Calculated properties

* Rb2HgBi [Cmcm]: GGA-PBEsol formation energy -0.26 eV per atom
* Ti7Cr [Cmmm]: SevenNet-0 (machine-learned potential) lowest optical phonon at the zone centre (negative if imaginary) 58.38 cm⁻¹
* orthorhombic germanium(II) selenide, (001) plane strained biaxially by -1.5%: r2SCAN+rVV10 (remark: doubtful) lowest optical phonon at the zone centre (negative if imaginary) 36.20 cm⁻¹
* AgAlSiTe4 [I-4]: PET-MAD-S 1.6+D3(BJ) (machine-learned potential) elastic constant C44 26.27 GPa, Poisson's ratio (Hill average) 0.271, longitudinal speed of sound in a polycrystal 3.299 km/s, transverse speed of sound in a polycrystal 1.850 km/s, elastic Debye temperature 197.2 K
* Eu2Cu2SiGe [P-6m2]: HSE (remark: doubtful: it relaxed to a cell whose proportions differ from the given one's by over 8%) bulk modulus 57 GPa
* Cs2MgPbSe3S [Cm]: GGA-PBEsol (remark: doubtful) mean electronic relative permittivity 5.789, long-wavelength refractive index (mean over directions) 2.406
* ZnGa3N4 [P-43m]: GGA-PBEsol formation energy -0.28 eV per atom
* ZnSm2Y [P4mm]: HISS magnetic moment 3.52 μB per atom
* MgTe [R3m]: GGA-PBEsol transverse speed of sound in a polycrystal 1.735 km/s, elastic Debye temperature 180.6 K
* HfNb2Mo [P4/mmm]: HSE density of states within about 0.2 eV of the Fermi level 0.929 states/eV per atom, mean Fermi velocity 4.697 10⁵ m/s
* HfTaW4 [Cmmm]: HSE calculated band gap 0.00 eV
* Sc2Au2CuZnAl2 [P-4m2]: HSE calculated band gap 0.00 eV